{"compound": "Zn5Rh6Zr", "space_group": "Cmmm", "method": "r²SCAN", "average interband ε₂ between 800 and 2500 nm": 31}
{"compound": "RhNbBaAs2", "space_group": "I-4m2", "method": "r²SCAN", "average interband ε₂ between 800 and 2500 nm": 14}
{"compound": "GaNbS2", "space_group": "P-6m2", "method": "r²SCAN", "average interband ε₂ between 800 and 2500 nm": 6.7}
{"compound": "AgPd2Zr", "space_group": "Pmmn", "method": "r²SCAN", "average interband ε₂ between 800 and 2500 nm": 24}
{"compound": "AlWSi", "space_group": "P3212", "method": "r²SCAN", "average interband ε₂ between 800 and 2500 nm": 12}
{"compound": "CaPd3Si2", "space_group": "Imma", "method": "r²SCAN", "average interband ε₂ between 800 and 2500 nm": 31}
{"compound": "Rh5SrP3", "space_group": "Cmcm", "method": "r²SCAN", "average interband ε₂ between 800 and 2500 nm": 35}
{"compound": "ScIrPtIn", "space_group": "I-4m2", "method": "r²SCAN", "average interband ε₂ between 800 and 2500 nm": 18}
{"compound": "Zn2SrSi2", "space_group": "P21/m", "method": "r²SCAN", "average interband ε₂ between 800 and 2500 nm": 24}
{"compound": "Ho2Mo3Si4", "space_group": "P21/c", "method": "r²SCAN", "average interband ε₂ between 800 and 2500 nm": 34}
{"compound": "SrPdAs", "space_group": "P-6m2", "method": "r²SCAN", "average interband ε₂ between 800 and 2500 nm": 8.5}
{"compound": "Os3UB2", "space_group": "P6/mmm", "method": "r²SCAN", "average interband ε₂ between 800 and 2500 nm": 39}
{"compound": "Al2Cr3V", "space_group": "P4mm", "method": "r²SCAN", "average interband ε₂ between 800 and 2500 nm": 18}
{"compound": "AgBaGe", "space_group": "Pmma", "method": "r²SCAN", "average interband ε₂ between 800 and 2500 nm": 13}
{"compound": "Zn2IrBaGe", "space_group": "P4/mmm", "method": "r²SCAN", "average interband ε₂ between 800 and 2500 nm": 7.5}
{"compound": "AuTiHfN", "space_group": "Cmcm", "method": "r²SCAN", "average interband ε₂ between 800 and 2500 nm": 35}
{"compound": "PtIr2Ge4", "space_group": "C2/m", "method": "r²SCAN", "average interband ε₂ between 800 and 2500 nm": 14}
{"compound": "In3Sc7N2", "space_group": "Cmmm", "method": "r²SCAN", "average interband ε₂ between 800 and 2500 nm": 17}
{"compound": "Ca2MgZn3Sn4", "space_group": "P-4m2", "method": "r²SCAN", "average interband ε₂ between 800 and 2500 nm": 14}
{"compound": "MnWNbTa", "space_group": "P4mm", "method": "r²SCAN", "average interband ε₂ between 800 and 2500 nm": 32}
{"compound": "Ru6NbTa5", "space_group": "Immm", "method": "r²SCAN", "average interband ε₂ between 800 and 2500 nm": 34}
{"compound": "CoHf2As2", "space_group": "P63/mmc", "method": "r²SCAN", "average interband ε₂ between 800 and 2500 nm": 29}
{"compound": "SnInAu2La", "space_group": "P4/nmm", "method": "r²SCAN", "average interband ε₂ between 800 and 2500 nm": 26}
{"compound": "WVB3", "space_group": "Cmcm", "method": "r²SCAN", "average interband ε₂ between 800 and 2500 nm": 56}